{"compound": "bilayer of α-In2Se3-type In2S3 (fourfold side up) on α-In2Se3-type In2S3 (fourfold side down) midway between AbBcA BaCcB and AbBcA CbAaC stacking", "system": "at -4% biaxial strain, sites lettered from the bottom, anions in capitals", "method": "optB86b-vdW", "remark": "not checked against measurements; a layer's own planes slip at some shifts, so it may keep its form only by symmetry", "energy measured from that of the AbBcA BaCcB stacking sequence [meV per unit cell]": 16.72, "interlayer spacing d (between the facing atomic planes) [angstrom]": 3.089}
{"compound": "HfO₂ in the tetragonal P42/nmc phase with 3.12% yttrium and 3.12% vanadium substitution on the cation sublattice", "system": "stress-free, one quasi-random Hf30YVO64 cell", "method": "DFT-r2SCAN", "remark": "the same calculation in r2SCAN+rVV10 missed its lab check; the tetragonal cell is distorted, and is tetragonal only on average; the cell is held, and may deform if free; linear only in small fields", "mean static dielectric constant at fixed strain": 33.7, "minimum principal value of the static relative permittivity tensor at fixed strain": 18.8, "intermediate principal static dielectric constant (strain-clamped)": 38.3, "largest principal static ε_r at constant strain": 44.1}
{"compound": "Si–O bond cleavage in Si(OSiH₃)F₂-OSiH₃ (a cluster model of SiO₂) by OH⁻ in aqueous solution", "system": "no further explicit waters, etchant at 1 mol/L, associative path", "method": "B3LYP-D4/C-PCM", "remark": "this method missed its lab check; with so few waters the barrier may be far off", "Gibbs free energy at 25 °C of the upper point relative to the lower point (points taken from the ωB97M-V barrier) [kJ/mol]": 68.7}
{"compound": "OH/H-terminated AlN(101̄0) (one OH on each top-layer Al, one H on each top-layer N)", "system": "N atom (in C8H25HfN4; bonded to H, 2 C and Hf) of reacted Hf(NMe2)4 (split into C6H18HfN3 (on O) and C2H7N (with H from the slab, with no bond to the surface)), coverage 1.08 per nm²", "method": "r2SCAN on r2SCAN+rVV10 geometries", "remark": "the surface is metastable, as it has a lower form; other products may be lower", "atoms-in-molecules (AIM) charge on N in the ground state [e]": -1.14, "final-state Bader charge of N, including the core-hole charge [e]": -1.17, "Bader electrons gained by the adsorbate upon core-hole creation (overestimates the charge transfer)": 0.09}
{"compound": "alpha-Al2O3", "space_group": "R-3c", "system": "Re on Al's site, charge -2", "method": "DFT-r2SCAN", "remark": "such values missed their lab check, which had only other elements", "Al 2p E_B(defective) − E_B(pristine) in the initial-state picture for an atom 2.5 Å from the defect centre [eV]": -0.98, "initial-state chemical shift of the Al 2p binding energy with respect to the defect-free host, averaged over 3 atoms located 2.7 Å from the center of the defect [eV]": -0.93, "initial-state chemical shift of the Al 2p binding energy with respect to the defect-free host, averaged over 2 atoms located 3.3 Å from the center of the defect [eV]": -0.94, "Al 2p E_B(defective) − E_B(pristine) in the initial-state picture for an atom 3.5 Å from the defect centre [eV]": -0.97}
{"compound": "amorphous indium zinc oxide with an atomic In:Zn ratio of 2:1", "system": "O atom (bonded to 4 In; 3.65 Å from the defect) at an O vacancy holding one H (charge -1; as H on metal; the missing O was bonded to 3 In and 1 Zn; nearest metals In at 1.9 Å, In at 2.1 Å, In at 2.6 Å, Zn at 2.7 Å and In at 2.9 Å)", "method": "LAK on r2SCAN geometries", "remark": "such values missed their lab check; a learned potential made the glass; it may ionize in a larger cell; metals trap two of the electrons, and in HSE06 such forms are almost never as stable as charge +1", "C_Q (e²qQ/h) of ¹⁷O [MHz]": 1.64}
{"compound": "β-Ga₂O₃ (C2/m) with substitutional P_Ga at a concentration of 1.6×10²¹ cm⁻³ (4.17% of Ga sites)", "system": "periodic array of neutral dopants, site beside 4 O, at the undoped r2SCAN lattice, site symmetry m, no spin-orbit coupling", "method": "DFT-r2SCAN", "remark": "not checked against measurements; another form is close in energy, and other methods may prefer it", "calculated ⟨E⟩ − E_VBM of the P s gap level [eV]": 2.43, "calculated bottom of the P s level in the gap, above the valence band edge [eV]": 2.19, "calculated maximum energy of the P s-like band in the gap above the valence band edge [eV]": 2.50, "degree of filling of the P s level within the gap [%]": 100, "P share of the in-gap P s level [%]": 33}
{"compound": "(CH₃)₃CNH₂ adsorbed on the Pt(111) surface", "method": "RPBE//rev-vdW-DF2", "remark": "the same calculation in rev-vdW-DF2 missed its lab check", "adsorption energy ΔE_ads (exothermic negative) [eV]": -0.41, "ΔE_f (vs. CH₄(g), NH₃(g), H₂(g)) [eV]": 2.91}
{"compound": "amorphous indium gallium oxide with an atomic In:Ga ratio of 1:5", "system": "O atom (bonded to 1 In and 2 Ga; 3.40 Å from the defect) at interstitial H (charge -1; as a hydroxyl; nearest metals Ga at 2.3 Å, Ga at 2.5 Å, Ga at 2.6 Å, Ga at 2.7 Å and Ga at 2.9 Å)", "method": "DFT-r2SCAN", "remark": "such values missed their lab check; a learned potential made the glass; metals trap two of the electrons, and in HSE06 such forms are almost never as stable as charge +1; includes a lasting rearrangement of the glass", "C_Q (e²qQ/h) of ¹⁷O [MHz]": 6.56, "quadrupole asymmetry parameter η": 0.32}
{"compound": "reaction iPr-amd* → CH3CH(CH3)NC(CH2)NCH(CH3)CH3* + H* on Al/Cu-terminated η2-CuAl(001) (axes b < c < a)", "system": "iPr-amd: N,N'-diisopropylacetamidinate", "method": "rev-vdW-DF2", "remark": "this method missed its lab check", "intrinsic activation energy of the surface step, from the adsorbed reactant [eV]": 1.44}
{"compound": "single HF molecule on free-standing monolayer hexagonal BN with a four-atom nanopore centred on a missing N, rimmed by 6 atoms each with one H", "method": "transition-state theory on rev-vdW-DF2 on r2SCAN+rVV10 geometries", "remark": "not checked against measurements; rough, by a factor of ten or more; no tunnelling", "log10 k (through-sheet barrier-crossing rate k in s⁻¹ per opening, from gas at 1 bar, 25 °C)": 2.2, "log10 k (through-sheet barrier-crossing rate k in s⁻¹ per opening, from gas at 1 bar, 400 °C)": 3.7}
{"compound": "the gas-phase dissociation WF5(NiPr2) → WF5 + NiPr2", "method": "PBE0-D3(BJ)//ωB97X-D3(BJ)", "remark": "not checked against measurements", "energy required to break the bond at T = 0 K [eV]": 2.97}
{"compound": "Zn₃MgSe₄", "space_group": "#215", "system": "Hf_Zn defect, an ordered alloy", "method": "DD-RSH-CAM", "shortest Hf–Se separation, defect charge +2 [angstrom]": 2.50, "distance of the Hf atom from the lattice site, charge +2 [angstrom]": 0.01, "shortest Hf–Se separation, defect charge +1 [angstrom]": 2.58, "distance of the Hf atom from the lattice site, charge +1 [angstrom]": 0.01, "shortest Hf–Se separation, defect charge 0 [angstrom]": 2.55, "distance of the Hf atom from the lattice site, charge 0 [angstrom]": 0.44}
{"compound": "AbA–BcB stacking of bilayer MoSSe with its Se-Mo-S sheets in Se-to-Se contact", "system": "under a vertical pressure of 1 GPa, sites lettered from the bottom, anions in capitals", "method": "HSE06-D3(BJ) on r2SCAN+rVV10 geometries", "remark": "not checked against measurements", "out-of-plane potential difference (top minus bottom, in vacuum) [mV]": -46.6}
{"compound": "4H-SiC", "space_group": "P63mc", "system": "C on Si's site next to F on C's site, 4H polytype, charge +2, spin 1/2, on the hexagonal site of Si and the quasi-cubic site of C, about Cs symmetry, nucleus: C with 4 Si at 1.88 to 1.89 Å, 4.42 Å from the atom with the most spin, mean of 2 alike", "method": "DFT-HSE06", "smallest-magnitude principal component of the carbon-13 HFC tensor [MHz]": 20.5, "intermediate-magnitude principal value of the ¹³C hyperfine tensor [MHz]": 20.5, "largest-magnitude principal component of the carbon-13 HFC tensor [MHz]": 24.9, "core-polarization correction to the ¹³C Fermi-contact hyperfine coupling [MHz]": -1.01}
{"compound": "one N atom on free-standing graphene with a four-atom hole (one C and its three neighbours)", "method": "r2SCAN+rVV10", "remark": "not checked against measurements; roughly relaxed, and needn't be a minimum or a saddle", "energy relative to the gas-phase atom at the neck of the widest pore [eV]": 1.79}
{"compound": "cubic In₂O₃ (space group Ia-3) in which Mn replaces 3.12% of the In atoms (9.5×10²⁰ cm⁻³)", "system": "periodic array of neutral dopants, site beside 6 O, at the undoped r2SCAN lattice, site symmetry 2, no spin-orbit coupling", "method": "TASK on r2SCAN geometries", "remark": "not checked against measurements; another form is close in energy, and other methods may prefer it", "calculated lowest majority-spin in-gap impurity band centre, E − E_VBM [eV]": 0.09, "calculated lowest majority-spin in-gap impurity band, lower edge relative to the valence band maximum [eV]": 0.05, "calculated E_IB,top − E_VBM for the lowest majority-spin in-gap impurity band [eV]": 0.15, "fractional occupation of the lowest-energy majority-spin impurity band in the gap [%]": 100, "PDOS weight on Mn of the lowest majority-spin in-gap impurity state [%]": 23, "Mn-neighbor share of the lowest majority-spin in-gap impurity band [%]": 33}
{"compound": "gaseous Hf(NHMe)(NMe2)3", "system": "name: tris(dimethylamido)(methylamido)hafnium", "method": "ωB97X-D3(BJ)", "zero point energy (ZPE) [eV]": 8.122}
{"compound": "amorphous indium gallium zinc oxide with an atomic ratio of In:Ga:Zn = 1:4:1", "system": "O atom (bonded to 2 Ga and 1 Zn; to 2 Ga without the defect; 3.54 Å from the defect) at interstitial H (charge -1; as a hydroxyl; nearest metals Ga at 2.3 Å, Ga at 2.5 Å, Ga at 2.5 Å, Ga at 2.9 Å and In at 3.3 Å)", "method": "LAK on r2SCAN geometries", "remark": "such values missed their lab check; a learned potential made the glass; metals trap two of the electrons, and in HSE06 such forms are almost never as stable as charge +1; includes a lasting rearrangement of the glass", "C_Q (e²qQ/h) of ¹⁷O [MHz]": 4.98}
{"compound": "Hf", "space_group": "P63/mmc", "system": "Ti migration by the vacancy mechanism, on Hf's site, paired with a vacancy of Hf", "method": "RPBE on r2SCAN geometries", "remark": "not checked against measurements", "migration energy for three-dimensional diffusion [eV]": 0.92, "maximum saddle-point energy of the dopant-moving jumps, with the lowest dopant–vacancy pair as zero [eV]": 0.92, "binding energy of the solute–vacancy pair (positive values mean binding) [eV]": 0.01}
{"compound": "gold (Au)", "system": "V_Au-mediated Nb_Au diffusion, path: the lowest for long-range travel", "method": "DFT-PBEsol", "remark": "this method missed its lab check", "diffusion barrier at -1.5% volume change under isotropic (hydrostatic) strain [eV]": 1.785, "diffusion barrier at +1.5% volume change under isotropic (hydrostatic) strain [eV]": 1.692, "E_m at -2% biaxial (111) in-plane strain, most favourable orientation [eV]": 1.792, "E_m at +2% biaxial (111) in-plane strain, most favourable orientation [eV]": 1.751, "diffusion barrier for the most favourable orientation under uniaxial [100] loading, strain -1% [eV]": 1.711, "diffusion barrier for the most favourable orientation under uniaxial [100] loading, strain +1% [eV]": 1.672}
{"compound": "amorphous Si3N4 with 4.3 NH2 and 4.3 NH per nm²", "system": "etch step (*N)SiF3 + HF(g) → *NH + SiF4(g) (HF breaking the last Si-N back bond; once the site has reacted with 2 HF; the site also has a dative bond to *NH2), at the Si that starts bonded to F at 1.61, F at 1.61, F at 1.63, N at 1.73 and N at 2.15 Å, whose 1.73 Å bond breaks, 1.16 nm² cell", "method": "r2SCAN+rVV10", "remark": "this method missed its lab check on barriers; a barrierless path may exist; its edge-sharing tetrahedra may be unusually reactive; one patch of a glass that a learned potential made; one site of one small amorphous model; the saddle covers only part of the step; the surface is metastable, as it has a lower form", "activation energy E_a with respect to the adsorbed reactant state [eV]": 1.32, "relative TS energy (separated reactants = 0) [eV]": 0.43, "reverse barrier from an intermediate [eV]": 1.77}
{"compound": "hexagonal lanthanum oxide", "space_group": "#164", "system": "Si_La defect, net spin 1 μB at charge 0 and 0 μB at charge -1, in a metastable form at charge 0", "method": "HISS", "remark": "one charge is never the lowest (negative U); this method missed its lab check", "(0/−) CTL above the VBM [eV]": 4.27, "(0/−) CTL below the CBM [eV]": 1.63}
{"compound": "HZO (HfZrO₄)", "space_group": "#7", "system": "Sr_Hf-La_Zr associate, polar orthorhombic phase, Hf and Zr in alternate (001) planes, charge 0, spin 1/2, about C1 symmetry, nucleus: Sr with 8 O at 2.31 to 3.11 Å, part of the defect, 5.73 Å from the atom with the most spin", "method": "DFT-HSE06", "remark": "the defect's images may have set the spin's place; the isotropic part lacks core polarization", "⁸⁷Sr A-tensor principal component with the smallest absolute value [MHz]": -0.04, "strontium-87 hyperfine tensor eigenvalue with the middle absolute value [MHz]": 0.05, "⁸⁷Sr hyperfine principal component A_zz (largest in magnitude) [MHz]": 0.06}